First-principles data

- slab model of the monoclinic ZrO2 (-111) surface (P21/c, free-standing, 6 cation layers), bare, doped with 1 Ta for Zr and 1 N for O per 44 Å² cell, dopants in the middle layers: one-shot HSE06 on r2SCAN+rVV10 orbitals and geometries (remark: not checked against measurements) solution energy (taking up monoclinic TaON and giving off monoclinic ZrO2) 0.524 eV per Ta